## CuMgGeO$_{4}$ in Imma
r2SCAN+U results
largest spin moment within a sphere: 0.71 μB
best other order less best altermagnet: -13 meV per magnetic atom

## Sc2CBi in P63/mmc
r²SCAN results
mean Bader charge (Sc): 1.63 e
mean Bader charge (C): -2.30 e
mean Bader charge (Bi): -0.96 e

## W$_{2}$Mn$_{2}$Fe$_{2}$GaAl in P$\bar{4}$m2
r²SCAN results
quadrupole coupling size (Al): 0.838 MHz
highest NQR line (Al): 0.251 MHz

## Mn$_{3}$Pa$_{2}$O$_{8}$ in C2/m
r2SCAN+U results
mean Bader basin volume (Mn): 9.5 Å³
mean Bader basin volume (Pa): 17.1 Å³
mean Bader basin volume (O): 13.8 Å³

## Mg2RhGe in R3m
r²SCAN results
mean Bader basin volume (Mg): 6.8 Å³
mean Bader basin volume (Rh): 31.2 Å³
mean Bader basin volume (Ge): 26.0 Å³

## LaAgAl in P-62m
r²SCAN results
nearest neighbours (Ag–Al): 2.77 Å
nearest neighbours (La–Ag): 3.14 Å

## SrZn$_{11}$Ga in C2/m
r²SCAN results
field gradient Vzz (Sr): 1.40 ×10²¹ V/m²
field gradient's asymmetry (Sr): 0.49
quadrupole coupling size (Sr): 10.4 MHz
highest NQR line (Sr): 1.69 MHz
field gradient Vzz (Ga): -2.31 ×10²¹ V/m²
field gradient's asymmetry (Ga): 0.63

## Rh$_{3}$GaB in P6$_{3}$/mmc
r²SCAN results
nearest neighbours (Rh–B): 2.06 Å
nearest neighbours (Rh–Ga): 2.80 Å

## Zr$_{2}$MoRh in Fm$\bar{3}$m
r²SCAN results
states at the Fermi level per eV per atom of its element (Zr 4d): 0.48
states at the Fermi level per eV per atom of its element (Mo 4d): 1.14
states at the Fermi level per eV per atom of its element (Rh 4d): 0.37

## Li2TlAsBr6 in R-3
r2SCAN+rVV10 results
nearest neighbours (As–Br): 2.65 Å
nearest neighbours (Li–Br): 2.68 Å
nearest neighbours (Tl–Br): 3.27 Å

## CrAsTe$_{4}$ in P2/m
HSE06 results
computed band gap: 0.00 eV

## RbO$_{3}$ in P2$_{1}$/c
HSE06 results
computed band gap: 3.27 eV

## Ti$_{9}$C$_{4}$O$_{2}$ in P$\bar{3}$c1
r²SCAN results
nearest neighbours (Ti–C): 2.09 Å
nearest neighbours (Ti–O): 2.13 Å

## SrLaMnN$_{4}$ in P2$_{1}$/m
r²SCAN results
distance to the next valence band: 0.00 eV

## La2Pd4Ga3Bi in P-4m2
r²SCAN results
formation energy: -0.81 eV/atom

## Ni2F5 in C2/m
r²SCAN results
Curie Weiss temperature: 74 K

## Sc2HfCo9 in R-3m
r²SCAN results
site moments (Sc): -0.39 μB
site moments (Hf): -0.35 μB

## Nb$_{2}$NiB$_{2}$ in Cmmm
r²SCAN results
net magnetic moment: 0.00 μB/atom

## Ag$_{5}$Zn$_{7}$ in C2/m
r²SCAN results
elastic constant (C11): 119 GPa
elastic constant (C12): 95.6 GPa
elastic constant (C13): 78.3 GPa
elastic constant (C22): 134 GPa
elastic constant (C23): 73.4 GPa
elastic constant (C33): 168 GPa

## Mg3(BO3)2 in R-3c
r2SCAN shifted to the HSE06 gap results
refractive index at long wavelengths: 1.67
electronic permittivity: 2.78
refractive index at 589 nm: 1.68
birefringence at long wavelengths: 0.069
birefringence at 589 nm: 0.072
Abbe number: 71
measured: Mg3(BO3)2 (kotoite): refractive index = 1.653 (at 589 nm, single value for biaxial crystal)

## Hf$_{8}$NiIr$_{3}$ in C222
r²SCAN results
electrons per atom (filled shells, Hf 5d): 3.0
band centre from the Fermi level (filled shells, Hf 5d): -2.16 eV
electrons per atom (filled shells, Ni 3d): 8.8
band centre from the Fermi level (filled shells, Ni 3d): -2.46 eV
electrons per atom (filled shells, Ir 5d): 7.9
band centre from the Fermi level (filled shells, Ir 5d): -3.67 eV

## Zr$_{3}$NiPt$_{2}$Ga$_{2}$Al in Amm2
r²SCAN results
resistivity times mean free path along worst axis: 410 ×10⁻¹⁶ Ω m²

## VPd3Pt2 in Cmmm
r²SCAN results
sizes of spin moments (with spin-orbit coupling, V): 1.47 μB
net spin moment (with spin-orbit coupling): 1.35 μB per formula unit

## LiCuCoF$_{6}$ in P4$_{2}$nm
r2SCAN+U results
field gradient Vzz (Li): -0.12 ×10²¹ V/m²
field gradient's asymmetry (Li): 0.14
quadrupole coupling size (Li): 0.116 MHz
highest NQR line (Li): 0.058 MHz
field gradient Vzz (Cu): 29.1 ×10²¹ V/m²
field gradient's asymmetry (Cu): 0.19

## HfZr$_{5}$ in P$\bar{6}$2m
r²SCAN results
mean Bader basin volume (Hf): 27.6 Å³
mean Bader basin volume (Zr): 22.4 Å³

## PbMg$_{3}$Br$_{8}$ in R$\bar{3}$m
HSE06 results
computed band gap: 4.23 eV

## Sr2Cu7 in R-3m
r²SCAN results
interband ε2 (0.5 eV): 141
interband ε2 (0.75 eV): 76
interband ε2 (1 eV): 40
interband ε2 (1.25 eV): 22
interband ε2 (1.5 eV): 14
interband ε2 (2 eV): 8.5

## Rb2LaNpO6 in Fm-3m
r2SCAN shifted to the HSE06 gap+SOC results
refractive index at long wavelengths: 2.00
electronic permittivity: 3.99
refractive index at 589 nm: 2.06
onset of direct absorption at 1 per μm: 3.22 eV
computed onset above band gap: 0.52 eV
onset of direct absorption at 10 per μm: 4.41 eV

## Pd$_{2}$O$_{3}$ in Cmmm
r²SCAN results
states at the Fermi level per eV per atom of its element (Pd 4d): 0.43
states at the Fermi level per eV per atom of its element (O 2p): 0.17

## Rb2UTe3O12 in R-3m, No. 166
r²SCAN results
states at the Fermi level per eV per atom of its element (U 6d): 0.041
states at the Fermi level per eV per atom of its element (U 5f): 0.32
states at the Fermi level per eV per atom of its element (Te 5s): 0.15
states at the Fermi level per eV per atom of its element (Te 5p): 0.016
states at the Fermi level per eV per atom of its element (O 2p): 0.045

## VMn$_{2}$Ru$_{3}$ in P4/mmm
r²SCAN results
interband ε2 (0.5 eV): 58
interband ε2 (0.75 eV): 54
interband ε2 (1 eV): 58
interband ε2 (1.25 eV): 48
interband ε2 (1.5 eV): 42
interband ε2 (2 eV): 40

## Li$_{4}$Ca$_{2}$MgSi$_{2}$N$_{6}$ in C2/m
r²SCAN results
mean electron effective mass: 0.77 m_e